DFT results

Crystal	Space group	System	Theory	Remark	net magnetic moment μ [μB/atom]	measured
FeYAsS	P4/nmm, no. 129	-	GGA-PBE	-	0.47	-
(10-10) MnBi surface	P6<sub>3</sub>/mmc, no. 194	11.2 Å thick	GGA-PBE	-	1.78	-
CoNiCu	C2/m, no. 12	-	GGA-PBE	-	0.72	-
Fe2PtPd	Pmmm	(110) surface, 4.3 Å film	GGA-PBEsol	-	1.75	-
NiWO4	P2/c	(001) surface, 9.7 Å film	PBE+U	-	0.33	-
α-Sr2CrO4	I4/mmm	(001) surface, 18.8 Å film	r2SCAN meta-GGA	-	0.29	-
BaSr<sub>2</sub>CdFe<sub>2</sub>O<sub>6</sub>	Cm, no. 8	-	vdW-DF-cx	-	0.52	-
(010) Co<sub>2</sub>AgCu surface	Cm, no. 8	5.2 Å thick	GGA-PBEsol	-	0.88	-
VOCl	Pmmn, no. 59	-	rev-vdW-DF2	-	0.67	-
Mn<sub>3</sub>AlC	Pm-3m, no. 221	-	DFT-LDA	-	0.93	saturation moment per atom = 0.756 μB
(010) MnFeP<sub>2</sub> surface	Pmn2<sub>1</sub>, no. 31	15.5 Å thick	GGA-PBEsol	-	0.39	-
Cs<sub>2</sub>MnF<sub>6</sub>	Fm-3m, no. 225	-	GGA-PBEsol	-	0.33	-
CuSiO3	Pmma	sheet, 2 layers	DFT-LDA	not the ground state	0.00	-
(100) Fe<sub>3</sub>Ni<sub>2</sub> surface	C2/m, no. 12	17.0 Å thick	GGA-PBEsol	-	1.79	-
MnCoP	P-62m	-	DFT-LDA	-	0.95	MnCoP (Pnma): saturation moment per atom = 1 μB (approximate)
(001) Pd<sub>2</sub>Ni<sub>3</sub> surface	Immm, no. 71	13.5 Å thick	GGA-PBEsol	-	0.57	-
(100) rutile CrO<sub>2</sub> surface	-	4.4 Å thick	GGA-PBE	-	0.67	-
NiTiCl<sub>6</sub>	R3, no. 146	-	rev-vdW-DF2	-	0.25	-
PdNi2	P-3m1	(10-10) surface, 4.6 Å film	GGA-PBE	-	0.63	-
Co	-	thin (111)-oriented layer, thickness ~8 Å, Au replacing the outermost Co atoms	GGA-PBEsol	-	0.84	-
CrSi	P63/mmc	(11-20) surface, 8.3 Å film	DFT-LDA	-	0.96	-
LaC<sub>2</sub>	-	thin (110)-oriented layer, thickness ~14 Å, Ce replacing the outermost La atoms	r2SCAN meta-GGA	-	0.14	-
W<sub>2</sub>NbVO<sub>8</sub>	Cmm2, no. 35	-	AM05	-	0.00	-
FePS3	C2/m	-	DFT-LDA	-	0.71	-